Cl-covered Cu(100) (θ = 0.5 ML, fourfold hollow, c(2×2)), reaction HfCl4 → HfCl4 (which only trades Cl with the surface, and is left with no bond to it), cell footprint 1.01 nm² | r2SCAN+rVV10 (remark: this method missed its lab check on barriers) | activation energy E$_{a}$ referenced to the adsorbed state 1.07 eV | transition-state energy relative to the separated reactants 0.61 eV
clean TiN(100) surface, reaction [C8H17O3P]H* + Ru(EtCp)2 → [C8H17O3P]Ru(EtCp)* + EtCpH (Ru(EtCp)2 = bis(ethylcyclopentadienyl)ruthenium) at a full inhibitor layer of octylphosphonic acid (bound by OctPO3H2 → PC8H18O3* + ½ H2; 5.0 per nm²), cell footprint 1.78 nm² | r2SCAN+rVV10 (remark: not checked against measurements; from a constrained structure, not a true saddle; its electronic state is in doubt) | activation energy E$_{a}$ referenced to the adsorbed state 8.33 eV
methylated amorphous SiO2 (a model of SiOCH), with 2.8 Si-CH3 and 1.4 OH per nm², reaction O-H* + Co(iPr-amd)2 → O-Co(iPr-amd)* + HiPr-amd (Co(iPr-amd)2 = bis(N,N'-diisopropylacetamidinato)cobalt), 1.45 nm² cell | ωB97M-V//r2SCAN+rVV10 (remark: r2SCAN+rVV10 missed its lab check on barriers; one patch of a glass that a learned potential made; the slab may have a lower form) | activation energy E$_{a}$ referenced to the adsorbed state 0.17 eV | transition-state energy relative to the separated reactants -1.01 eV
clean NiAl(110) surface, reaction HfCp(NMe2)3 → Hf(C5H5)(NMe2)2* + NMe2* (HfCp(NMe2)3 = (cyclopentadienyl)tris(dimethylamido)hafnium), cell footprint 0.92 nm² | r2SCAN+rVV10 (remark: this method missed its lab check on barriers; crowded by its periodic images; the saddle may be that of another motion) | activation energy E$_{a}$ referenced to the adsorbed state 0.58 eV | transition-state energy relative to the separated reactants -0.88 eV
Si(110) slab with one H adsorbed on each Si atom of the top layer, reaction Si-H* + MoO2Cl2 → Si-MoO2Cl* + HCl, cell footprint 1.25 nm² | rev-vdW-DF2//r2SCAN+rVV10 (remark: r2SCAN+rVV10 missed its lab check on barriers; a higher saddle may lie on the way; a spin crossing wasn't calculated; an unconfirmed saddle) | activation energy E$_{a}$ referenced to the adsorbed state 1.68 eV | transition-state energy relative to the separated reactants 1.36 eV
amorphous Al$_{2}$O$_{3}$ surface with an OH density of 7.2 nm⁻², reaction C6H15Si* + H2 → C6H16Si + H* at a full inhibitor layer of butyl(dimethylamino)dimethylsilane (bound by SiMe2(nBu)(NMe2) + H* → SiC6H15* + C2H7N; 2.7 per nm²), cell footprint 1.11 nm² | r2SCAN+rVV10 (remark: this method missed its lab check on layers' densities and losses; one patch of a glass that a learned potential made; the slab has a lower form) | activation energy E$_{a}$ referenced to the adsorbed state 2.33 eV | transition-state energy relative to the separated reactants 2.24 eV | ΔE, separated reactants → adsorbed products 1.01 eV | reaction energy from the separated reactants to the separated products 1.66 eV | gaseous product desorption energy 0.65 eV
amorphous HfO$_{2}$ with adsorbed O-Co(C$_{5}$H$_{5}$)* (OH density 6.7 per nm²) from the reaction of cobaltocene (CoCp2) with O-H* that releases cyclopentadiene, reaction Co(C5H5)* + H2 → CoH(C5H5)* + H* (with that H on an atom that held the fragment), cell footprint 1.19 nm² | optB88-vdW//r2SCAN+rVV10 (remark: not checked against measurements; one patch of a glass that a learned potential made; the precursor's own reaction is doubtful; the reference surface relaxed to a lower form) | activation energy E$_{a}$ referenced to the adsorbed state 0.78 eV | transition-state energy relative to the separated reactants 0.69 eV | E(adsorbed products) − E(separated reactants), with the surface annealed 0.35 eV
clean c-TaN(100), distorted, reaction hexyne → C6H10* (in which its C bonds to the surface's N; hexyne = 3-hexyne), cell footprint 1.54 nm² | rev-vdW-DF2//r2SCAN+rVV10 (remark: r2SCAN+rVV10 missed its lab check on barriers; a structure isn't fully relaxed; its electronic state is in doubt; the ideal slab's distortion is peculiar to this cell) | activation energy E$_{a}$ referenced to the adsorbed state 1.35 eV | transition-state energy relative to the separated reactants -0.72 eV
Si$_{3}$N$_{4}$ (amorphous, 4.3 F and 4.3 NH per nm² of surface), reaction Hf(OtBu)4 → Hf(OtBu)3* + OtBu* (opening one of the surface's Si-N bonds; Hf(OtBu)4 = tetrakis(tert-butoxo)hafnium), cell footprint 1.16 nm² | HSE06-D3(BJ)//r2SCAN+rVV10 (remark: r2SCAN+rVV10 missed its lab check on barriers; a higher saddle may lie on the way; crowded by its periodic images; its edge-sharing tetrahedra may be unusually reactive; one patch of a glass that a learned potential made; the slab has a lower form) | activation energy E$_{a}$ referenced to the adsorbed state 0.67 eV | transition-state energy relative to the separated reactants -0.71 eV
hydroxylated monoclinic ZrO2(-111), with 4.5 bridging OH per nm², carrying the product of O-H* + Ru(PhEt)(Et-chd) → O-Ru(PhEt)(Et-chd·H)*, reaction Ru(PhEt)(Et-chd·H)* + H2 → Ru(Et-chd·H)(H2)* + PhEt (with further changes of bonds, with the co-reactant's H-H bond parted), cell footprint 1.33 nm² | HSE06-D3(BJ)//r2SCAN+rVV10 (remark: not checked against measurements; a lower path may exist; an unconfirmed saddle; other bonds change too; the saddle may be that of another motion) | activation energy E$_{a}$ referenced to the adsorbed state 1.11 eV | transition-state energy relative to the separated reactants 0.88 eV
model of the native oxide film on cobalt, wurtzite CoO(0001) with bridging OH at a surface density of 5.7 nm⁻², reaction O-H* + Hf(NO3)4 → O-Hf(NO3)3* + HNO3, cell footprint 1.40 nm² | HSE06-D3(BJ)//r2SCAN+rVV10 (remark: r2SCAN+rVV10 missed its lab check on barriers; a lower path may exist; includes a rearrangement of the surface; the adsorbed molecule has a nearly broken bond) | activation energy E$_{a}$ referenced to the adsorbed state 1.44 eV
amorphous Si$_{2}$N$_{2}$O slab bearing NH$_{2}$ (1.7 nm⁻²), OH (3.4 nm⁻²) and NH (3.4 nm⁻²), reaction N-H* + Ru(PhEt)(Et-chd) → N-Ru(Et-chd)(PhEt·H)* (Ru(PhEt)(Et-chd) = (1-ethyl-1,4-cyclohexadiene)(ethylbenzene)ruthenium), cell footprint 1.18 nm² | r2SCAN+rVV10 (remark: this method missed its lab check on barriers; a lower path may exist; crowded by its periodic images; its edge-sharing tetrahedra may be unusually reactive; one patch of a glass that a learned potential made; the slab has a lower form) | activation energy E$_{a}$ referenced to the adsorbed state 2.05 eV | transition-state energy relative to the separated reactants 1.07 eV
H-terminated Si$_{0.5}$Ge$_{0.5}$(100)-(2×1) (one H per dimer atom), reaction Ge-H* + Ru(dmbd)(CO)3 → Ge-Ru(CO)3(dmbd·H)* (Ru(dmbd)(CO)3 = tricarbonyl(2,3-dimethylbutadiene)ruthenium), cell footprint 1.22 nm² | HSE06-D3(BJ)//r2SCAN+rVV10 (remark: r2SCAN+rVV10 missed its lab check on barriers; one random arrangement of the alloy; the saddle may be that of another motion) | activation energy E$_{a}$ referenced to the adsorbed state 1.38 eV | transition-state energy relative to the separated reactants 0.68 eV
bare tungsten(110), reaction C4H12NSi* → CH3* + C3H9NSi* at a full inhibitor layer of bis(dimethylamino)dimethylsilane (bound by SiMe2(NMe2)2 → SiC4H12N* + C2H6N*; 1.3 per nm²), cell footprint 1.48 nm² | RPBE//r2SCAN+rVV10 (remark: r2SCAN+rVV10 missed its lab check on layers' densities and losses) | E$_{a}$ 0.79 eV
disordered RuO$_{2}$ layer on Ru(0001), with 3.8 OH per nm² (a model of ruthenium's native oxide), reaction O-H* + Ru(EtCp)2 → O-Ru(EtCp)* + EtCpH (Ru(EtCp)2 = bis(ethylcyclopentadienyl)ruthenium), cell footprint 1.57 nm² | rev-vdW-DF2//r2SCAN+rVV10 (remark: r2SCAN+rVV10 missed its lab check on barriers; a lower path may exist; its electronic state is in doubt; one patch of a glass that a learned potential made) | activation energy E$_{a}$ referenced to the adsorbed state 1.49 eV | transition-state energy relative to the separated reactants 0.46 eV
amorphous InGaZnO$_{4}$ surface with an OH density of 6.9 nm⁻², reaction O-H* + Hf(NEtMe)4 → O-Hf(NEtMe)3* + HNEtMe (Hf(NEtMe)4 = tetrakis(ethylmethylamido)hafnium), cell footprint 2.33 nm² | rev-vdW-DF2//r2SCAN+rVV10 (remark: r2SCAN+rVV10 missed its lab check on barriers; includes a rearrangement of the surface; one patch of a glass that a learned potential made; other bonds change too; the adsorbed molecule has a nearly broken bond; the slab has a lower form) | activation energy E$_{a}$ referenced to the adsorbed state 0.07 eV
H-passivated 4H-SiC(0001) with one H atom per top-layer Si, reaction Si-H* + HfCp(NMe2)3 → Si-NMe2* + HfH(C5H5)(NMe2)2 (HfCp(NMe2)3 = (cyclopentadienyl)tris(dimethylamido)hafnium), cell footprint 0.98 nm² | ωB97M-V//r2SCAN+rVV10 (remark: r2SCAN+rVV10 missed its lab check on barriers; on the hexagonally stacked one of this polytype's two terraces) | activation energy E$_{a}$ referenced to the adsorbed state 2.68 eV | transition-state energy relative to the separated reactants 1.90 eV